## Ce<sub>2</sub>PaO<sub>6</sub> in #71
r²SCAN results
average QTAIM atomic volume of Ce: 15.7 Å³
average QTAIM atomic volume of Pa: 15.1 Å³
average QTAIM atomic volume of O: 12.7 Å³

## Cs2Th(SH)2S2 in P-1
r2SCAN+rVV10 results
average QTAIM atomic volume of Cs: 38.1 Å³
average QTAIM atomic volume of Th: 21.0 Å³
average QTAIM atomic volume of H: 7.2 Å³
average QTAIM atomic volume of S: 34.9 Å³

## Cs<sub>2</sub>Li<sub>2</sub>BaBr<sub>6</sub> in #12
r2SCAN+rVV10 results
average QTAIM atomic volume of Cs: 41.9 Å³
average QTAIM atomic volume of Li: 4.2 Å³
average QTAIM atomic volume of Ba: 28.2 Å³
average QTAIM atomic volume of Br: 48.5 Å³

## ZrCoRhZn in #216
r²SCAN results
average QTAIM atomic volume of Zr: 12.6 Å³
average QTAIM atomic volume of Co: 14.3 Å³
average QTAIM atomic volume of Rh: 19.2 Å³
average QTAIM atomic volume of Zn: 12.7 Å³